Q: What does ωB97M-V/C-PCM//B3LYP-D4 give for the splitting of the B(OH)₂-OSi(OH)₃ cluster (borosilicate glass model) at its B-O linkage by F⁻ in aqueous medium (no further explicit solvent waters, etchant at 1 M, associative pathway) (remark: this method missed its lab check; the change with temperature is unreliable; with so few waters the barrier may be far off)?
A: The log10 of the Eyring rate per bond in s⁻¹ (80 °C, 1 mol/L of etchant) is -0.7.

Task: estimate the binary-encounter-Bethe (BEB) theory on Hartree-Fock orbitals with an ωB97M-V threshold result for gaseous Co(SiH3)(CO)3 (name: tricarbonyl(silyl)cobalt) (remark: not checked against measurements; its ionization threshold is unsure).
Answer: electron-impact ionization rate coefficient (Maxwellian electrons, kT = 2 eV) 4.2e-16 m³/s

Task: estimate the r2SCAN result for Sn on Hf's site next to interstitial Cu in monoclinic HfO2 (P21/c) (charge +3).
Answer: Bader charge of Hf (one atom 2.7 Å from the defect's centre) 2.67 e, Bader charge of O (one atom 3.0 Å from the defect's centre) -1.16 e, Bader charge of O (one atom 3.1 Å from the defect's centre, the lower in value of 2 sorts there) -1.36 e, Bader charge of O (one atom 3.1 Å from the defect's centre, the higher in value of 2 sorts there) -1.28 e, Bader charge of O (one atom 3.4 Å from the defect's centre) -1.36 e and Bader charge of O (one atom 3.5 Å from the defect's centre) -1.34 e

Q: What does HSE06 on r²SCAN geometries give for a Ga atom (bonded to 4 O; 3.26 Å from the defect) at an O vacancy holding one H (charge +1; as H on metal; the missing O was bonded to 1 Ga and 2 Zn; nearest metals Ga at 1.8 Å, Zn at 1.9 Å, Zn at 2.1 Å, Zn at 2.9 Å and Ga at 3.3 Å) in amorphous 2:1:3 indium-gallium-zinc oxide (remark: such values missed their lab check; a learned potential made the glass)?
A: The quadrupole coupling C_Q of ⁷¹Ga is 9.7 MHz.

Task: estimate the harmonic transition-state theory on rev-vdW-DF2 result for the reaction Ir(hfac)(CO)2* → Ir(CO)2* + hfac* on Ir(211) precovered with 7.7 O per nm² (1.82 nm² cell, hfac: hexafluoroacetylacetonate) (remark: this method missed its lab check on clean surfaces' barriers; may be too fast, as any rise to the separated fragments isn't counted).
Answer: log10 of the forward rate constant in s⁻¹ (200 °C) 3.3, log10 of the forward rate constant in s⁻¹ (300 °C) 5.1, log10 of the forward rate constant in s⁻¹ (400 °C) 6.4 and log10 of the reaction probability per collision from the gas (300 °C, if the layer doesn't block it) -1.9

Task: estimate the ωB97M-V/SMD//B3LYP-D4 result for the aqueous cleavage of the Ge-Ge bond of GeH-Ge at a corner of a ten-atom cage cut from germanium and capped with H, as on a (111) face (a cluster model of germanium) by water (direct mechanism in pure water, no adduct, 3 extra explicit H2O) (remark: this method missed its lab check).
Answer: electronic energy of the reactant complex relative to the separated reactants -27.5 kJ/mol, electronic energy of the intermediate relative to the separated reactants (with the bond broken and a new group on the center) 110.8 kJ/mol, electronic energy of the second transition state relative to the separated reactants (H transfer) 123.6 kJ/mol and electronic energy of the product complex relative to the separated reactants 7.5 kJ/mol

Q: What does r²SCAN+rVV10 give for wurtzite Zn0.67Mg0.33O with Si on 4.17% of the cation sites and compensating vacancies on 4.17% of the cation sites (stress-free, one quasi-random Zn28Mg16Si2O48 cell, single domain) (remark: this method missed its lab check)?
A: The piezoelectric constant d33 is 17.9 pm/V, the piezoelectric constant d31 is -7.4 pm/V, the piezoelectric constant d15 is -10.8 pm/V and the piezoelectric constant d33,f of a clamped film (along c) is 9.40 pm/V.

Task: estimate the HSE06-D3(BJ) on r²SCAN+rVV10 geometries result for a parallel bilayer of GaSe sliding from AbbA BccB to AbbA CaaC stacking (under a vertical pressure of 1 GPa, sites lettered from the bottom, anions in capitals) (remark: not checked against measurements).
Answer: change in the electrostatic potential step (vacuum above minus below) 46.4 mV and switchable 2D polarization (half the magnitude of the change in the vertical dipole per area) 0.205 pC/m

Task: estimate the r2SCAN result for the oxygen-hafnium pair (Oᵢ–Hf(Zr)) in monoclinic ZrO₂ (charge -2, atom: O with 3 Zr at 2.09 to 2.19 Å and 5 O at 2.36 to 2.62 Å, part of the defect).
Answer: Bader charge of O (ground state) -1.28 e

Task: estimate the HISS result for a regular silicon-silicon bond with extra nitrogen close to the interface between SiO₂ and Si(001) (model 3) (Si side of interface 1, d = 1.6 Å) (remark: one site in one model; the defect moves or rebonds away from this site; not checked against measurements).
Answer: passivation reaction energy (negative if exothermic) exchanging atoms with N2 molecules (Fermi level at mid-gap of Si) -1.77 eV and passivation reaction energy (negative if exothermic) from NH3, releasing 3/2 H2 (Fermi level at mid-gap of Si) -0.54 eV

Task: estimate the DD-PBE0 on HSE06 geometries result for interstitial Ru in α-Al2O3 (R-3c) (charge +1, spin 1/2, about Ci symmetry, nucleus: Ru with 6 O at 2.08 to 2.23 Å and 2 Al at 2.23 to 2.24 Å, part of the defect and with the most spin) (remark: transition-metal guests' couplings missed their lab check; the orbital term is left out, and may be large).
Answer: isotropic ¹⁰¹Ru hyperfine coupling a 53.7 MHz and axial ¹⁰¹Ru hyperfine coupling b (A∥ = a + 2b) -33.8 MHz

Q: What does PBEsol ΔSCF on r²SCAN+rVV10 geometries give for a Si atom (in Cl2HSi; bonded to H and 2 Cl, and to O of the surface) of reacted SiHCl3 (split into Cl2HSi (on O and Ti) and Cl (on Ti)) on bare, unpassivated (101) surface of the anatase polymorph of TiO₂ (coverage 0.86 × 10¹⁴ cm⁻²) (remark: not checked against measurements; other products may be lower)?
A: The core-level Si 2p3/2 binding-energy shift (relative to Si bonded to H and 3 Cl in gaseous SiHCl3) is -1.41 eV.

Q: What does r²SCAN on HSE06 geometries give for C on P's site next to C on P's site in zinc-blende InP (F-43m) (charge +1, spin 1/2, about Cs symmetry, nucleus: In with 3 P at 2.56 to 2.63 Å and 1 In at 3.08 Å, 4.02 Å from the atom with the most spin) (remark: this charge is never the stable one; the isotropic part lacks core polarization; in a test radical the isotropic part was over 25% off the all-electron value)?
A: The isotropic ¹¹⁵In hyperfine coupling a is 470 MHz and the axial ¹¹⁵In hyperfine coupling b (A∥ = a + 2b) is 27.1 MHz.

Task: estimate the rev-vdW-DF2//r²SCAN+rVV10 result for the reaction Zn(OH)2* → Zn vacancy + Zn(OH)2(g) at a top Zn atom (originally bonded to 4 Cl) on (100)-oriented δ-ZnCl₂ surface (lateral cell area of 1.82 nm²) (remark: not checked against measurements; a state may be metastable).
Answer: desorption energy of the etch product 3.15 eV

Q: What does r2SCAN give for the oxygen-silicon pair (Oᵢ–Si(Ga)) in monoclinic Ga₂O₃ (charge +1, at a 4-fold site of Ga and a 3-fold site of O, Cs symmetry, atom: the defect's O, with 1 O and 1 Si as neighbours)?
A: The bond angle O-O-Si is 97 degrees.

Q: What does transition-state theory on rev-vdW-DF2//r²SCAN+rVV10 give for the reaction O-SiHMe2* + H2O → O-SiMe2(OH)* + H2 (co-reactant's ligand exchange; following O-H* + SiH2Me2 → O-SiHMe2* + H2; the grafted Si is bonded to one O of the surface) on (101)-oriented alpha-cristobalite SiO₂ with a silanol number of 4.9 OH/nm2 (all single silanols) (periodic cell with a 1.63 nm² cross section) (remark: r2SCAN+rVV10 missed its lab check on barriers)?
A: The log10 of the rate of crossing the barrier in s⁻¹ (from the gas at 1 Torr, per free site, 100 °C) is -9.9, the log10 of the rate of crossing the barrier in s⁻¹ (from the gas at 1 Torr, per free site, 200 °C) is -7.8, the log10 of the rate of crossing the barrier in s⁻¹ (from the gas at 1 Torr, per free site, 300 °C) is -6.5, the log10 of the rate of crossing the barrier in s⁻¹ (from the gas at 1 Torr, per free site, 400 °C) is -5.5, the log10 of the rate constant of crossing the barrier in s⁻¹ (from the adsorbed state, 100 °C) is -7.7 and the log10 of the rate constant of crossing the barrier in s⁻¹ (from the adsorbed state, 200 °C) is -4.0.

Q: What does transition-state theory on r²SCAN+rVV10 give for the etch step (*Si)2(*SiI)SiI + H2O(g) → (*Si)2(*SiI)Si(OH) + HI(g) (H2O replacing I) on I-terminated Si(100)-(2×1) (one I per dimer atom) (periodic slab with a lateral area of 1.18 nm²) (remark: this method missed its lab check on barriers; a higher saddle may lie on the way; includes the strain of a crowded layer)?
A: The log10 of the rate of crossing the barrier in s⁻¹ (from the gas at 1 Torr, per free site, 25 °C) is -11.2, the log10 of the rate of crossing the barrier in s⁻¹ (from the gas at 1 Torr, per free site, 250 °C) is -5.8, the log10 of the rate of crossing the barrier in s⁻¹ (from the gas at 1 Torr, per free site, 600 °C) is -2.9, the log10 of the rate constant of crossing the barrier in s⁻¹ (from the adsorbed state, 25 °C) is -6.0 and the log10 of the rate constant of crossing the barrier in s⁻¹ (from the adsorbed state, 250 °C) is 0.4.

Task: estimate the r2SCAN result for Rh on Ti's site in tetragonal SrTiO3 (I4/mcm) (net spin 3 μB at charge +2 and 2 μB at charge +1) (remark: depends on the cell's size; may include a distortion of the host itself; such values missed their lab check).
Answer: effective phonon energy (charge +2, along the +2/+1 configuration coordinate) 34 meV, relaxation energy (charge +1, from the geometry of charge +2) 0.68 eV, Huang Rhys factor (charge +1, from the geometry of charge +2) 13 and effective phonon energy (charge +1, along the +2/+1 configuration coordinate) 38 meV

Q: What does r2SCAN give for an added Ir atom in a-CaMgSi₂O₆ (for q = +2, averaged over cells with only the lowest-energy site of each counted) (remark: a learned potential made the glass)?
A: The Bader charge of Ir is 0.93 e and the net spin moment is 1 μB.

Q: What does r2SCAN give for a Ga atom (neighbours O at 1.83, 1.84 and 1.90 Å; nearest metal Zn at 2.91 Å; 1.83 Å from the defect) with the most spin in its sphere at an O vacancy (charge +1; the missing O was bonded to 1 In and 2 Ga; nearest metals Ga at 1.8 Å, In at 2.0 Å, Ga at 2.2 Å, Zn at 3.0 Å and In at 3.2 Å) in amorphous 2:3:1 indium-gallium-zinc oxide (remark: a learned potential made the glass; this form is never the stable one in HSE06)?
A: The net s spin on the atom (in its PAW sphere) is 0.067 electrons, the net p spin on the atom (in its PAW sphere) is 0.095 electrons and the net d spin on the atom (in its PAW sphere) is 0.012 electrons.

Q: What does LAK ΔSCF on r²SCAN geometries give for a Zn atom (neighbours O at 1.98, 2.00 and 2.02 Å; H at 1.62 Å; nearest metal Zn at 2.80 Å; 1.62 Å from the defect) at an O vacancy holding two H (charge 0; as two H on metals; the missing O was bonded to 1 In and 3 Zn; nearest metals Zn at 1.8 Å, In at 1.8 Å, Zn at 2.2 Å, Zn at 2.7 Å and In at 3.2 Å) in amorphous In-Zn oxide (In:Zn = 1:2) (remark: not checked against measurements; a learned potential made the glass)?
A: The core-level Zn 2p binding-energy shift (relative to its element's mean in the defect-free film) is 0.11 eV.

Task: estimate the PBE0-D3(BJ)/SMD//B3LYP-D4 with no outer waters result for the aqueous conversion of [Mn(C3H2O4)(H2O)4]⁺ (octahedral, quintet, ligand bound by 2 carboxyl O) to [Mn(C3H3O4)(OH)(H2O)4]⁺ (octahedral, quintet, ligand bound by 1 carboxyl O, protonated at carboxyl O) (balanced by liquid water; ligand, in any protonation state: malonate) (remark: not checked against measurements).
Answer: standard Gibbs energy change at 25 °C 26.4 kJ/mol

Task: estimate the LAK on r²SCAN geometries result for an O atom (bonded to 2 In, 1 Ga and 1 Zn; 3.33 Å from the defect) at an O vacancy with one H 2.2 Å away (charge -1; as H on metal; the missing O was bonded to 1 In and 2 Ga; the metals nearest to the vacant site are Ga at 1.0 Å, Ga at 1.8 Å, In at 2.7 Å, In at 3.0 Å and Zn at 3.4 Å) in amorphous 2:1:1 indium-gallium-zinc oxide (remark: such values missed their lab check; a learned potential made the glass; metals trap two of the electrons, and in HSE06 such forms are almost never as stable as charge +1).
Answer: quadrupole coupling C_Q of ¹⁷O -1.85 MHz

Task: estimate the r²SCAN+rVV10//rev-vdW-DF2 result for the reaction Co(iPr-amd)2(g) + 9/5 SiH(CH3)3(g) → Co(s) + 9/5 Si(CH3)3(N(C(CH3)(NCH(CH3)2))(CH(CH3)2))(g) + 2/5 HCN(g) + 6/5 CH4(g) (iPr-amd: N,N'-diisopropylacetamidinate) (remark: this method missed its lab check, putting depositions too far uphill).
Answer: electronic reaction energy -1.65 eV, reaction free energy with each gas at 1 bar (200 °C) -1.91 eV, reaction free energy with each gas at 1 bar (300 °C) -1.98 eV and reaction free energy with each gas at 1 bar (400 °C) -2.05 eV